{"formula": "the aqueous cleavage of the Si-Si bond of SiH2(NH2)-SiH3 (a cluster model of silicon-rich nitride) by OH⁻", "case": "3 further explicit waters, etchant at 1 mol/L, associative path", "xc": "ωB97M-V/C-PCM//B3LYP-D4", "remark": "this method missed its lab check; the change with temperature is unreliable", "log10 of the Eyring rate per bond in s⁻¹ (80 °C, 1 mol/L of etchant)": 5.5}
{"formula": "Ga-Zn-O in the amorphous phase (Ga:Zn at. ratio 5:1)", "case": "O atom (bonded to 3 Ga at 1.84 to 2.01 Å) (the lower in coupling of 2 such), defect-free, quenched sample 8", "xc": "r2SCAN with semicore states", "remark": "such values missed their lab check; a learned potential made the glass", "quadrupole coupling C_Q of ¹⁷O [MHz]": 3.68}
{"formula": "Ge", "sg": "Fd-3m", "case": "O on Ge's site at the coherent twin boundary on (111), charge 0", "xc": "r2SCAN meta-GGA", "Bader charge of O (on the site nearest the fault plane) [e]": -1.28, "distance from O to its nearest atom (on the site nearest the fault plane) [Å]": 1.837, "Bader charge of O (far from the fault) [e]": -1.28, "distance from O to its nearest atom (far from the fault) [Å]": 1.836, "relaxation volume (far from the fault) [Å³]": -12.6}
{"formula": "vanadium nitride (VN)", "sg": "P-6m2", "case": "vacancy-assisted In migration, starting from In on N's site and a vacancy of N, whose lowest pair has In moved to V's site", "xc": "optB86b-vdW on r2SCAN geometries", "remark": "not checked against measurements; a structure wasn't relaxed in its final electronic state; the host rearranges differently round the pair and the lone vacancy", "solute-vacancy binding energy (positive if they attract) [eV]": 1.22}